DFT results

Formula & Case & Theory & Remark & Enthalpy of mixing from the two-dimensional end members MoSTe and WSTe of the same structure type [meV per atom] \\
\hline
Mo2WS3Te3 & sheet & r2SCAN & doubtful: it includes the strain energy of another functional's geometry & -2.626 \\